First-principles data

the aqueous cleavage of the Si-H bond of Si(SiH3)2(OH)-H (a cluster model of silicon) by HF with H3O⁺, 3 further explicit waters, etchant at 1 mol/L, its parts already together, an alternative to the lowest path found, associative path; LC-ωPBE-D3(BJ)/SMD//B3LYP-D4 (remark: this method missed its lab check); Gibbs energy of activation at 25 °C taken as the largest increase from the reactants or any preceding minimum 80.0 kJ/mol
bare GaAs(110), band of the rock of CH3 bonded to Si (mixed with the antisymmetric Si-C stretch of CH3 bonded to Si; the 2nd highest in wavenumber of 3 such; 2 modes per cell) at the reacting site after the step SiMe3(NMe2) → SiMe3* + NMe2*, 1.4 nm² cell; r²SCAN+rVV10 (remark: not checked against measurements; the product may have lower forms); IR band intensity per simulation cell (electric field along the surface normal) 1.6 km/mol
diffusion of the pair of substitutional S and a vacancy on Si sites along the (103)[010] symmetric tilt grain boundary in C11b WSi2; RPBE (remark: not checked against measurements); defect segregation energy with respect to bulk WSi2 (negative = bound) -1.06 eV
V_Si + 3H complex near the amorphous SiO2/amorphous InGaZnO4 interface, 1.8 Å from interface 1 on the amorphous SiO2 side; DFT-HSE06 (remark: one site in one model; includes a wider rearrangement of the stack; an unsure charge correction; this method missed its lab check); E_t − E_v (+1/-1), a-InGaZnO4 1.35 eV
diamond cubic Si (space group Fd-3m), Bi on Si's site next to C on Si's site, charge 0, spin 1/2, about C3v symmetry, nucleus: C with 3 Si at 1.93 Å and 1 Bi at 2.60 Å, part of the defect and with the most spin; r²SCAN on HSE06 geometries (remark: in a test radical the isotropic part was over 25% off the all-electron value); isotropic HFCC for ¹³C 134 MHz; dipolar part of the ¹³C hyperfine interaction, (A∥ − A_iso)/2 27.0 MHz
clean (110) surface of In0.5Ga0.5As, etch step *GaBr2 + Br2(g) → *GaBr2-Br + Br (on 1 As), where Br is shared with In (Br2 splitting its Br-Br bond; once the site has reacted with 2 Br2), 1.46 nm² surface cell; r²SCAN+rVV10 (remark: the alloy is an ordered stand-in; the reference surface relaxed to a lower form); length of the newly formed Ga-Br bond in the product 2.48 Å
zinc-blende SiGe, gold atom occupying a silicon lattice site, an ordered alloy, charge +1, spin 1, about C1 symmetry, nucleus: Si with 4 Ge at 2.39 to 2.40 Å, 3.96 Å from the atom with the most spin; PBEsol on HSE06 geometries (remark: the ground state is unsure; the isotropic part lacks core polarization); ²⁹Si isotropic hyperfine coupling constant -4.64 MHz; A_dip(²⁹Si) (A∥ = A_iso + 2A_dip) -1.73 MHz
o-HfO2 (space group Pca21, No. 29), tungsten atom occupying a hafnium lattice site, M_tot = 2 μ_B at q = -2, M_tot = 1 μ_B at q = -3; DFT-r2SCAN (remark: one charge is never the lowest (negative U); such barriers missed their lab check, and real ones can be far lower); electron capture barrier E_b (classical, CCD, initial charge state q = -2) 0.07 eV; activation barrier for capture of an electron at charge -2, Marcus model 0.05 eV; Marcus hole-capture barrier, q = -3 2.17 eV
(101)-oriented alpha-cristobalite SiO2 with a silanol number of 4.9 OH/nm2 (all single silanols), reaction O-H* + SnEt4 → O-SnEt3* + C2H6 (first ligand exchange), 1.63 nm² supercell; r²SCAN+rVV10 (remark: charges from the smooth valence density); Bader charge Q_B (reacting O, TS) -1.50 e; Bader charge Q_B (reacting H, TS) 0.36 e; Bader charge Q_B (reacting Sn, TS) 1.56 e; Bader charge Q_B (reacting C, TS) -0.37 e
4H-SiC, complex formed by an arsenic atom occupying a silicon lattice site and a scandium atom occupying a silicon lattice site, hk configuration on Si sites, total magnetic moment 1 μ_B for q = +1 and 0 μ_B for q = 0; HISS (remark: such values missed their lab check); Franck–Condon energy E_FC in final charge state +1, from the ground-state geometry of initial charge state 0 0.48 eV; mean number of phonons emitted (Huang–Rhys factor) on relaxing in charge state +1 from the charge 0 geometry 8.1; ħΩ (charge +1, +1/0 configuration coordinate) 54 meV; Franck–Condon energy E_FC in final charge state 0, from the ground-state geometry of initial charge state +1 0.52 eV; mean number of phonons emitted (Huang–Rhys factor) on relaxing in charge state 0 from the charge +1 geometry 8.5; ħΩ (charge 0, +1/0 configuration coordinate) 56 meV
CF4 on GaN(0001) with 75% of top Ga sites capped by NH2 and 25% by NH3, undissociated, 0.95 molecules/nm²; r²SCAN+rVV10 (remark: not checked against measurements; the slab has an unscreened polarization field); adsorbate binding energy E_b (more negative = stronger binding) -0.22 eV
NO on CoSi2(111) with Si termination and an N precoverage of 5.4 per nm², surface cell area 1.12 nm²; r²SCAN+rVV10//rev-vdW-DF2 (remark: the same calculation in rev-vdW-DF2 missed its lab check on clean surfaces; the surface itself rearranges; the layer rearranges into a higher form than its reference, and a lower one may exist; the layer has a lower arrangement that the search missed; may include a further rebuilding of the surface; the layer is metastable); adsorption energy ΔE_ads (exothermic negative) -2.69 eV